Calculated properties

HSE06 on r2SCAN geometries predicts that an In atom (with a share of the trapped electrons; neighbours O at 2.12, 2.12, 2.13 and 2.58 Å; nearest metal In at 2.73 Å; 4.97 Å from the defect) at interstitial H (charge -1; as a hydroxyl; nearest metals In at 2.7 Å, In at 2.8 Å, In at 2.9 Å, Ga at 2.9 Å and Ga at 2.9 Å) in amorphous In-Ga-Zn oxide (In:Ga:Zn = 2:1:1) (remark: such values missed their lab check, which had only other elements; a learned potential made the glass; metals trap two of the electrons, and in HSE06 such forms are almost never as stable as charge +1; includes a lasting rearrangement of the glass) has a ¹¹⁵In nuclear quadrupole coupling constant (C_Q) of -160 MHz and a η (EFG) of 0.73. r²SCAN predicts that an In atom (bonded to 6 O; 3.96 Å from the defect) at an O vacancy holding one H (charge -1; as H on metal; the missing O was bonded to 1 In and 3 Ga; nearest metals Ga at 2.0 Å, Ga at 2.2 Å, Ga at 2.5 Å, In at 2.5 Å and In at 2.9 Å) in amorphous InGaZnO4 (remark: such values missed their lab check, which had only other elements; a learned potential made the glass; metals trap two of the electrons, and in HSE06 such forms are almost never as stable as charge +1) has a ¹¹⁵In nuclear quadrupole coupling constant (C_Q) of 181 MHz and a η (EFG) of 0.70.